La2O2(SO4) (C2/c): calculated and measured properties

### Density
| source | value | notes |
|---|---|---|
| lab | 5.58 g/cm³ | X-ray density |
| lab | 5.56 g/cm³ | directly measured, not X-ray density |
| DFT (r2SCAN) | 5.44 g/cm³ | calculated |
| r2SCAN+D4 | 5.49 g/cm³ | calculated |
| r2SCANh | 5.47 g/cm³ | calculated |
| DFT-PBE | 5.349 g/cm³ | calculated |
| hybrid DFT (HSE06) | 5.44 g/cm³ | calculated |
| PBE0 | 5.45 g/cm³ | calculated |
| DFT-PBEsol | 5.547 g/cm³ | calculated |
| r2SCAN+rVV10 | 5.51 g/cm³ | calculated |

### Band gap
| source | value | notes |
|---|---|---|
| lab | 5.3 eV | monoclinic |
| PBE0 | 7.63 eV | calculated |
| optB88-vdW | 4.64 eV | calculated |
| an optimally tuned hybrid with spin-orbit coupling | 7.64 eV | calculated |
| DFT-PBE | 4.75 eV | calculated |
| RPBE | 4.60 eV | calculated |
| r2SCAN0 | 7.93 eV | calculated |
| revPBE+D3 | 4.78 eV | calculated |
| AM05 | 4.79 eV | calculated |
| HSE06@PBE | 7.64 eV | calculated |
| DFT (LDA) | 4.71 eV | calculated |
| DFT-PBEsol | 4.82 eV | calculated |
| LAK | 5.37 eV | calculated |
| DFT (r2SCAN) | 5.29 eV | calculated |
| BEEF-vdW | 4.42 eV | calculated |

### Debye temperature
| source | value | notes |
|---|---|---|
| lab | 360 K | powder, calorimetric, common value for Y, La and Eu compounds, +/-50 K, heat-pulse calorimetry |
| HSE06+D3 | 400 K | calculated |
| PBE0 | 380 K | calculated |
| BEEF-vdW | 358 K | calculated |
| r2SCAN+rVV10 | 393 K | calculated |
| rVV10 | 384 K | calculated |
| DFT (r2SCAN) | 382 K | calculated |
| MS2 | 377 K | calculated |
| DFT (LDA) | 400 K | calculated |
| BLYP | 351 K | calculated |
| vdW-DF2 | 371 K | calculated |
| DFT-PBE | 359 K | calculated |
| hybrid DFT (HSE06) | 379 K | calculated |
| DFT-PBEsol | 380 K | calculated |
| PBE+D3 | 378 K | calculated |